Task: estimate the transition-state theory on optB88-vdW//r2SCAN+rVV10 result for the reaction O-H* + butanal → O-(butanal·H)* on amorphous WO3 with 4.1 OH per nm² (a model of tungsten's native oxide) (1.46 nm² cell, gas at 10 Pa) (remark: r2SCAN+rVV10 missed its lab check on sticking probabilities; one patch of a glass that a learned potential made).
Answer: k$_{B}$ T² d ln k/dT for the reaction from the adsorbed state at 250 °C 0.56 eV, log10 of the first-order rate constant for reaction of the adsorbed species, in s⁻¹, at 250 °C 6.3, log10(k_−1/s⁻¹) for the reverse step at 250 °C 12.3 and log10 of the site-normalised forward rate (s⁻¹) at 250 °C, reverse step neglected 3.5

Q: What does transition-state theory on HSE06-D3(BJ)//r2SCAN+rVV10 give for the reaction O-H* + MoO2Br2 → O-MoO2Br* + HBr on OH-terminated amorphous Ta$_{2}$O$_{5}$ (4.7 OH nm⁻²) (1.27 nm² periodic slab, gas held at 10 Pa) (remark: r2SCAN+rVV10 missed its lab check on sticking probabilities; a lower path may exist; one patch of a glass that a learned potential made; the slab has a lower form; with estimated vibrations)?
A: The log10 of the reaction probability per surface collision at 250 °C is 0.0.

Q: What does r²SCAN give for an O atom (of a hydroxyl; neighbours In at 2.13 Å (which has 6 O), In at 2.13 Å (5 O); H at 0.972 Å; 0.97 Å from the defect) at interstitial H (charge +1; as a hydroxyl; nearest metals In at 2.6 Å, In at 2.7 Å, Zn at 2.8 Å, Zn at 3.0 Å and In at 3.1 Å) in low-density non-crystalline InGaZnO$_{4}$ (mass density 5.53 g/cm³) (remark: such values missed their lab check; a learned potential made the glass)?
A: The ¹⁷O NMR quadrupolar coupling parameter C_Q is -6.60 MHz and the asymmetry η$_{Q}$ of the quadrupole coupling tensor is 0.82.

Task: estimate the ωB97M-V/SMD//B3LYP-D4 result for the aqueous cleavage of the Ge-H bond of Ge(SiH3)F2-H (a cluster model of SiGe) by F⁻ (3 further explicit waters, etchant at 1 mol/L, associative path) (remark: this method missed its lab check; the change with temperature is unreliable; ωB97M-V's barriers for Ge and SiGe are far above those from measured etch rates).
Answer: Gibbs free energy barrier at 80 °C (largest rise from the reactants or any preceding minimum) 150.4 kJ mol⁻¹ and log10(k$_{Eyring}$/s⁻¹) per bond at 80 °C with 1 mol/L etchant -9.4